Simulation summary

With PW6B95-D3(BJ)//ωB97X-D3(BJ), we obtain for the gas-phase proton-transfer reaction SiF3NH2 + NH3 → SiF2(NH2)2 + HF a ΔH of reaction at 298 K of 72.3 kJ/mol.
With CCSD(T)//ωB97X-D3(BJ), we obtain for the gas-phase ligand exchange WH3(O)F + SiH4 → WH4(O) + SiH3F (remark: not checked against measurements) a ΔH of reaction at 298 K of 71.6 kJ/mol.
With r²SCAN-D4//ωB97X-D3(BJ), we obtain for the gas-phase ligand exchange Ru(CH3)Cp(CO)2 + SiH3N(CH3)2 → Ru(N(CH3)2)Cp(CO)2 + SiH3CH3 (remark: not checked against measurements) a ΔH of reaction at 298 K of 52.2 kJ/mol.
With r²SCAN-D4//ωB97X-D3(BJ), we obtain for the insertion channel of the gas-phase SiHCl + B(CH3)3 reaction leading to CH3B(CH3)SiHClCH3 a ΔH of reaction at 298 K of -187.4 kJ/mol.
Calculations on the gas-phase protolysis RuCp2 + CH3C(O)OH → Ru(CH3C(O)O)Cp + CpH with r²SCAN-D4//ωB97X-D3(BJ) (remark: the same calculation in ωB97M-V missed its lab check on transition metals' reaction enthalpies) yield a ΔH of reaction at 298 K of 184.3 kJ/mol.
With CCSD(T)//ωB97X-D3(BJ), we obtain for the gas-phase insertion IrH(CO)4 + SiF2 → Ir(SiHF2)(CO)4 (remark: the same calculation in ωB97M-V missed its lab check on transition metals' reaction enthalpies) a ΔH of reaction at 298 K of -180.2 kJ/mol.
With r²SCAN-D4//ωB97X-D3(BJ), we obtain for the vapor-phase conversion of InH(CH3)2 and AlH3 into InH2(CH3) and AlH2(CH3) by exchange of ligands (remark: not checked against measurements) a ΔH of reaction at 298 K of -27.4 kJ/mol.
With ωB97M-V//ωB97X-D3(BJ), we obtain for the gas-phase oxidative addition Rh(EtCp)(CO) + PH3 → RhH(EtCp)(PH2)(CO) (remark: this method missed its lab check on transition metals' reaction enthalpies) a ΔH of reaction at 298 K of -168.7 kJ/mol, a reaction free energy ΔG at 100 °C and 1 bar of -106.1 kJ/mol, a reaction free energy ΔG at 200 °C and 1 bar of -89.2 kJ/mol, a reaction free energy ΔG at 300 °C and 1 bar of -72.4 kJ/mol and a reaction free energy ΔG at 400 °C and 1 bar of -55.9 kJ/mol.
Calculations on the gas-phase proton-transfer reaction CuCl + CH3CH2OH → Cu(CH3CH2O) + HCl with ωB97M-V//ωB97X-D3(BJ) (remark: this method missed its lab check on transition metals' reaction enthalpies) yield a ΔH of reaction at 298 K of 126.0 kJ/mol, a reaction free energy ΔG at 100 °C and 1 bar of 126.4 kJ/mol, a reaction free energy ΔG at 200 °C and 1 bar of 126.7 kJ/mol, a reaction free energy ΔG at 300 °C and 1 bar of 127.1 kJ/mol and a reaction free energy ΔG at 400 °C and 1 bar of 127.4 kJ/mol.
With ωB97M-V//ωB97X-D3(BJ), we obtain for the gas-phase protolysis Pt(MeCp)(CH3)3 + CH3C(O)OH → Pt(CH3C(O)O)(CH3)3 + MeCpH (MeCpH: 1-methylcyclopentadiene) (remark: this method missed its lab check on transition metals' reaction enthalpies) a ΔH of reaction at 298 K of 51.9 kJ/mol, a reaction free energy ΔG at 100 °C and 1 bar of 47.2 kJ/mol, a reaction free energy ΔG at 200 °C and 1 bar of 45.7 kJ/mol, a reaction free energy ΔG at 300 °C and 1 bar of 44.1 kJ/mol and a reaction free energy ΔG at 400 °C and 1 bar of 42.6 kJ/mol.
With PBE0-D3(BJ)//ωB97X-D3(BJ), we obtain for the gas-phase proton-transfer reaction Al(OH)2Cl + H2O → Al(OH)3 + HCl a ΔH of reaction at 298 K of 25.1 kJ/mol.
Calculations on the gas-phase proton-transfer reaction B(CH3)3 + PH3 → CH3B(CH3)PH2 + CH4 with ωB97M-V//ωB97X-D3(BJ) yield a ΔH of reaction at 298 K of -14.1 kJ/mol, a reaction free energy ΔG at 100 °C and 1 bar of -13.8 kJ/mol, a reaction free energy ΔG at 200 °C and 1 bar of -14.3 kJ/mol, a reaction free energy ΔG at 300 °C and 1 bar of -15.0 kJ/mol and a reaction free energy ΔG at 400 °C and 1 bar of -15.7 kJ/mol.
Calculations on the gas-phase protolysis SnH2Cl2 + H2 → SnH3Cl + HCl with PBE0-D3(BJ)//ωB97X-D3(BJ) yield a ΔH of reaction at 298 K of 70.4 kJ/mol.
Calculations on the vapor-phase conversion of AlF3 and SiH(CH3)3 into AlHF2 and SiF(CH3)3 by exchange of ligands with PBE0-D3(BJ)//ωB97X-D3(BJ) (remark: not checked against measurements) yield a ΔH of reaction at 298 K of 11.1 kJ/mol.
With PBE0-D3(BJ), we obtain for the gas-phase reaction CH2CHNCCH2 → CH2CNH + C2H2 (remark: not checked against measurements) a molar reaction enthalpy at 298 K of 168.2 kJ/mol and a reaction entropy ΔS at T = 298 K and p = 1 bar of 145 J/(mol K).
Calculations on the gas-phase proton-transfer reaction Sn(CH3)2(NH2)2 + NH3 → Sn(CH3)(NH2)3 + CH4 with r²SCAN-D4//ωB97X-D3(BJ) yield a ΔH of reaction at 298 K of -27.0 kJ/mol.
Calculations on the vapor-phase conversion of WCl6 and GeH4 into WHCl5 and GeH3Cl by exchange of ligands with ωB97M-V//ωB97X-D3(BJ) (remark: not checked against measurements) yield a ΔH of reaction at 298 K of 1.6 kJ/mol, a reaction free energy ΔG at 100 °C and 1 bar of -16.2 kJ/mol, a reaction free energy ΔG at 200 °C and 1 bar of -21.1 kJ/mol, a reaction free energy ΔG at 300 °C and 1 bar of -26.0 kJ/mol and a reaction free energy ΔG at 400 °C and 1 bar of -30.9 kJ/mol.
With PBE0-D3(BJ)//ωB97X-D3(BJ), we obtain for the gas-phase ligand exchange Hf(N(CH3)2)3Cp + AlH3 → HfH(N(CH3)2)2Cp + AlH2(N(CH3)2) (remark: not checked against measurements) a ΔH of reaction at 298 K of -12.6 kJ/mol.
With PBE0-D3(BJ)//ωB97X-D3(BJ), we obtain for the gas-phase protolysis SiH(N(CH3)2)3 + HCOOH → Si(N(CH3)2)3(OCHO) + H2 a ΔH of reaction at 298 K of -97.8 kJ/mol.
With r²SCAN-D4//ωB97X-D3(BJ), we obtain for the oxidative addition CuI(g) + N2H4(g) → Cu(NH2)2I(g) (remark: the same calculation in ωB97M-V missed its lab check on transition metals' reaction enthalpies; spin-contaminated; the path may end in a higher isomer of the product) a ΔH of reaction at 298 K of -116.4 kJ/mol.
Calculations on the insertion channel of the gas-phase GeH2 + SiH(CH3)3 reaction leading to CH3GeH2SiH(CH3)CH3 with r²SCAN-D4//ωB97X-D3(BJ) yield a ΔH of reaction at 298 K of -169.4 kJ/mol.
With CCSD(T)//ωB97X-D3(BJ), we obtain for the gas-phase proton-transfer reaction NbCl4I + HI → NbCl3I2 + HCl (remark: the same calculation in ωB97M-V missed its lab check on transition metals' reaction enthalpies) a ΔH of reaction at 298 K of -1.4 kJ/mol.
With ωB97M-V//ωB97X-D3(BJ), we obtain for the gas-phase proton-transfer reaction ReF6 + CH3OH → Re(CH3O)F5 + HF (remark: this method missed its lab check on transition metals' reaction enthalpies; strong spin-orbit coupling is left out) a ΔH of reaction at 298 K of -45.5 kJ/mol, a reaction free energy ΔG at 100 °C and 1 bar of -41.5 kJ/mol, a reaction free energy ΔG at 200 °C and 1 bar of -40.3 kJ/mol, a reaction free energy ΔG at 300 °C and 1 bar of -39.1 kJ/mol and a reaction free energy ΔG at 400 °C and 1 bar of -38.0 kJ/mol.
With PBE0-D3(BJ)//ωB97X-D3(BJ), we obtain for the gas-phase protolysis TaH3Cp2 + HCOOH → TaH3(HCOO)Cp + CpH (remark: the same calculation in ωB97M-V missed its lab check on transition metals' reaction enthalpies) a ΔH of reaction at 298 K of 90.0 kJ/mol.